First-principles data

RbKCdO2 (space group I4mm); LDA (remark: doubtful: it includes the strain energy of another functional's geometry); formation enthalpy: -1.34 eV atom⁻¹
Mg8In3 (space group C2/m); r2SCAN; formation enthalpy: -0.09 eV atom⁻¹
Zr4NiP (space group P4/mcc); GAM (remark: doubtful: it includes the strain energy of another functional's geometry); formation enthalpy: -0.53 eV atom⁻¹
La2Zn6Ge3 (space group P-62m); MACE-MPA-0 (machine-learned potential); formation enthalpy: -0.46 eV atom⁻¹
Sn3Ge5Si4 (space group Pm); PBEsol; formation enthalpy: 0.08 eV atom⁻¹
Cs2Sb (space group Pnma); LDA (remark: doubtful: it includes the strain energy of another functional's geometry); formation enthalpy: -0.48 eV atom⁻¹
Mg2YCu2Ge2 (space group R-3m); LDA (remark: doubtful: it includes the strain energy of another functional's geometry); formation enthalpy: -0.38 eV atom⁻¹
CuGe2As3 (space group Cc); PBEsol; formation enthalpy: -0.01 eV atom⁻¹